DFT results

Within HSE06 on r2SCAN geometries, an O atom (neighbours In at 2.07 Å (which has 4 O), In at 2.08 Å (5 O), In at 2.10 Å (6 O); 3.32 Å from the defect) at an O vacancy (charge +1; the missing O was bonded to 3 In; nearest metals In at 2.1 Å, In at 2.1 Å, In at 2.5 Å, Zn at 2.9 Å and In at 3.3 Å) in amorphous In-Ga-Zn oxide (In:Ga:Zn = 4:2:3) (remark: not checked against measurements; a learned potential made the glass; it may ionize in a larger cell; this form is never the stable one in HSE06) is found to have a one-third of the trace of the ¹⁷O hyperfine tensor of -70.5 MHz, a ¹⁷O hyperfine tensor eigenvalue closest to zero of -60.0 MHz, an intermediate-magnitude principal value of the ¹⁷O hyperfine tensor of -60.4 MHz and an oxygen-17 principal hyperfine parameter A of largest magnitude of -91.0 MHz.